Simulation summary

Within r²SCAN+rVV10, La4SnSeS2 [P2/m] is found to have an occupied Sn 5p band center relative to the Fermi level of -1.33 eV, a Se 4p orbital occupancy per atom of 4.5, an occupied Se 4p band center relative to the Fermi level of -4.00 eV, a S 3p orbital occupancy per atom of 4.5 and an occupied S 3p band center relative to the Fermi level of -4.44 eV. Within r²SCAN, HfTiSnC [P6_3mc] is found to have an occupied Sn 5p band center relative to the Fermi level of -3.48 eV, a C 2p orbital occupancy per atom of 3.3 and an occupied C 2p band center relative to the Fermi level of -3.84 eV. UNi2SiC [Cmcm] was studied in r²SCAN, where its occupied Si 3p band center relative to the Fermi level equals -3.83 eV, its C 2p orbital occupancy per atom equals 3.1 and its occupied C 2p band center relative to the Fermi level equals -3.30 eV. In5Sn2Bi5 [C2/m] was studied in r²SCAN+rVV10, where its occupied Sn 5p band center relative to the Fermi level equals -3.07 eV, its Bi 6s orbital occupancy per atom equals 1.8, its occupied Bi 6s band center relative to the Fermi level equals -10.75 eV, its Bi 6p orbital occupancy per atom equals 3.0 and its occupied Bi 6p band center relative to the Fermi level equals -2.82 eV. Within r²SCAN+rVV10, AgInBi [Immm] is found to have an occupied Bi 6s band center relative to the Fermi level of -10.78 eV, a Bi 6p orbital occupancy per atom of 3.2 and an occupied Bi 6p band center relative to the Fermi level of -2.75 eV. EuZnPH [P6_3mc] was studied in r²SCAN, where its occupied P 3p band center relative to the Fermi level equals -3.30 eV, its H 1s orbital occupancy per atom equals 1.3 and its occupied H 1s band center relative to the Fermi level equals -5.36 eV.